{"formula": "Ni(001)/P4mm-PbZr₀.₅Ti₀.₅O₃(001)/Ni(001) junction in short circuit", "case": "16 cation planes thick, ending in (Zr,Ti)O2 below and PbO above, ordered alloy, fcc Ni strained to fit the film, single domain", "xc": "PBEsol on r²SCAN+rVV10 geometries", "remark": "not checked against measurements; an interface reacted; carriers spilled into the film in r2SCAN+rVV10, so barriers and fields reflect a pinned band edge, not the interface; such voltages were far off in lab checks, mostly with the wrong sign", "built-in voltage (top electron barrier minus bottom, at zero displacement field) [V]": 0.43}
{"formula": "(001)-oriented polar orthorhombic Hf₀.₅Zr₀.₅O₂ (space group Pca2_1) between short-circuited titanium-terminated TiN(111) electrodes", "case": "8 cation planes thick, ordered alloy, rock-salt TiN strained to fit the film, abrupt single-domain model, polarization counted from cubic fluorite, with Mo in place of the metal of the electrode's first plane at its top interface", "xc": "PBEsol on r²SCAN+rVV10 geometries", "remark": "not checked against measurements; such voltages were far off in lab checks, mostly with the wrong sign", "built-in voltage (top electron barrier minus bottom, at zero displacement field) [V]": 0.86}
{"formula": "short-circuited Pt/o-Hf₀.₅Zr₀.₅O₂/Pt heterostructure (polar Pca2_1 phase, all layers (111)-oriented)", "case": "6 cation planes thick, ordered alloy, fcc Pt strained to fit the film, abrupt single-domain model, polarization counted from cubic fluorite, with 1/2 O removed and 1/2 N added for each outermost cation at its top interface", "xc": "LDA on r²SCAN+rVV10 geometries", "remark": "not checked against measurements; an electrode reconstructed; such voltages were far off in lab checks, mostly with the wrong sign", "built-in voltage (top electron barrier minus bottom, at zero displacement field) [V]": -0.19}
{"formula": "a shorted capacitor of polar (Pca21) Hf0.5Zr0.5O2 (111) between Ir(111) electrodes", "case": "6 cation planes thick, ordered alloy, fcc Ir strained to fit the film, abrupt single-domain model, polarization counted from cubic fluorite, with 1/2 F added for each outermost cation at its top interface", "xc": "PBEsol on r²SCAN+rVV10 geometries", "remark": "not checked against measurements; such voltages were far off in lab checks, mostly with the wrong sign", "built-in voltage (top electron barrier minus bottom, at zero displacement field) [V]": 0.12}
{"formula": "short-circuited Rh/o-Hf₀.₅Zr₀.₅O₂/Rh heterostructure (polar Pca2_1 phase, all layers (111)-oriented)", "case": "6 cation planes thick, ordered alloy, fcc Rh strained to fit the film, abrupt single-domain model, polarization counted from cubic fluorite, with 1/2 O removed for each outermost cation at its top interface", "xc": "r²SCAN+rVV10", "remark": "not checked against measurements; such voltages were far off in lab checks, mostly with the wrong sign", "built-in voltage (top electron barrier minus bottom, at zero displacement field) [V]": -0.23}
{"formula": "wurtzite Al₀.₆₇Sc₀.₃₃N(0001) grown on Pt(111) and capped with W(110), under short-circuit conditions", "case": "8 cation planes thick, ordered alloy with zigzag chains of the rarer cation, fcc Pt and bcc W strained to fit the film, abrupt single-domain model", "xc": "PBEsol on r²SCAN+rVV10 geometries", "remark": "not checked against measurements; an electrode reconstructed; such voltages were far off in lab checks, mostly with the wrong sign", "built-in voltage (top electron barrier minus bottom, at zero displacement field) [V]": -0.70}
{"formula": "a shorted capacitor of wurtzite Al0.67Sc0.33N (0001) between Pt(111) electrodes", "case": "8 cation planes thick, ordered alloy with zigzag chains of the rarer cation, fcc Pt strained to fit the film, abrupt single-domain model, with Hf in place of all the outermost cations at its top interface", "xc": "LDA on r²SCAN+rVV10 geometries", "remark": "not checked against measurements; such voltages were far off in lab checks, mostly with the wrong sign", "built-in voltage (top electron barrier minus bottom, at zero displacement field) [V]": -0.02}
{"formula": "wurtzite Al₀.₆₇Sc₀.₃₃N(0001) grown on W(110) and capped with Al(111), under short-circuit conditions", "case": "8 cation planes thick, ordered alloy with zigzag chains of the rarer cation, bcc W and fcc Al strained to fit the film, abrupt single-domain model", "xc": "LDA on r²SCAN+rVV10 geometries", "remark": "not checked against measurements; an electrode reconstructed; such voltages were far off in lab checks, mostly with the wrong sign", "built-in voltage (top electron barrier minus bottom, at zero displacement field) [V]": -0.15}
{"formula": "(001)-oriented polar orthorhombic Hf₀.₅Zr₀.₅O₂ (space group Pca2_1) between short-circuited tantalum-terminated TaN(111) electrodes", "case": "8 cation planes thick, ordered alloy, rock-salt TaN strained to fit the film, abrupt single-domain model, polarization counted from cubic fluorite, with 1 O removed for each outermost cation at its top interface", "xc": "TASK on r²SCAN+rVV10 geometries", "remark": "not checked against measurements; an electrode reconstructed; such voltages were far off in lab checks, mostly with the wrong sign", "built-in voltage (top electron barrier minus bottom, at zero displacement field) [V]": -0.48}
{"formula": "polar Pca2_1 Hf₀.₅Zr₀.₅O₂(111) slab between the (0001) faces of two ruthenium electrodes shorted together", "case": "6 cation planes thick, ordered alloy, hcp Ru strained to fit the film, abrupt single-domain model, polarization counted from cubic fluorite, with Mo in place of the metal of the electrode's first plane at its top interface", "xc": "r²SCAN+rVV10", "remark": "not checked against measurements; such voltages were far off in lab checks, mostly with the wrong sign", "built-in voltage (top electron barrier minus bottom, at zero displacement field) [V]": -0.62}
{"formula": "polar Pca2_1 ZrO₂(001) slab between the (110) faces of two tungsten electrodes shorted together", "case": "8 cation planes thick, bcc W strained to fit the film, abrupt single-domain model, polarization counted from cubic fluorite, with 1/2 F added for each outermost cation at its top interface", "xc": "PBEsol on r²SCAN+rVV10 geometries", "remark": "not checked against measurements; such voltages were far off in lab checks, mostly with the wrong sign", "built-in voltage (top electron barrier minus bottom, at zero displacement field) [V]": -0.17}
{"formula": "polar Pca2_1 HfO₂(111) slab between the (0001) faces of two ruthenium electrodes shorted together", "case": "6 cation planes thick, hcp Ru strained to fit the film, abrupt single-domain model, polarization counted from cubic fluorite, with 1/2 F added for each outermost cation at its top interface", "xc": "PBEsol on r²SCAN+rVV10 geometries", "remark": "not checked against measurements; such voltages were far off in lab checks, mostly with the wrong sign", "built-in voltage (top electron barrier minus bottom, at zero displacement field) [V]": 0.16}
{"formula": "(001)-oriented polar orthorhombic Hf₀.₅Zr₀.₅O₂ (space group Pca2_1) between short-circuited oxygen-terminated RuO₂(100) electrodes", "case": "8 cation planes thick, ordered alloy, rutile RuO2 strained to fit the film, abrupt single-domain model, polarization counted from cubic fluorite, with 1/2 O added and 1/2 H added for each outermost cation at its top interface", "xc": "r²SCAN+rVV10", "remark": "not checked against measurements; sensitive to spin; such voltages were far off in lab checks, mostly with the wrong sign", "built-in voltage (top electron barrier minus bottom, at zero displacement field) [V]": 1.16}
{"formula": "a shorted capacitor of wurtzite Al0.67Sc0.33N (0001) on Pt(111) and under W-ended WN(0001)", "case": "8 cation planes thick, ordered alloy with zigzag chains of the rarer cation, fcc Pt and NiAs-type WN strained to fit the film, abrupt single-domain model", "xc": "PBEsol on r²SCAN+rVV10 geometries", "remark": "not checked against measurements; such voltages were far off in lab checks, mostly with the wrong sign", "built-in voltage (top electron barrier minus bottom, at zero displacement field) [V]": -0.80}
{"formula": "Ag(001)/P4mm-PbZr₀.₅Ti₀.₅O₃(001)/Ag(001) junction in short circuit", "case": "16 cation planes thick, ending in (Zr,Ti)O2 below and PbO above, ordered alloy, fcc Ag strained to fit the film, single domain", "xc": "PBEsol on r²SCAN+rVV10 geometries", "remark": "not checked against measurements; sensitive to the k-mesh; an interface reacted; a band edge may be pinned at the Fermi level; such voltages were far off in lab checks, mostly with the wrong sign", "built-in voltage (top electron barrier minus bottom, at zero displacement field) [V]": 0.30}
{"formula": "polar Pca2_1 Hf₀.₅Zr₀.₅O₂(001) slab between the (110) faces of two tungsten electrodes shorted together", "case": "8 cation monolayers, ordered alloy, bcc W epitaxially strained to the film, abrupt interfaces, single domain, cubic fluorite reference for P, F added at the top interface (added atoms per outermost cation = 1/2)", "xc": "LDA on r²SCAN+rVV10 geometries", "remark": "not checked against measurements; such voltages were far off in lab checks, mostly with the wrong sign", "built-in voltage (top electron barrier minus bottom, at zero displacement field) [V]": -0.04}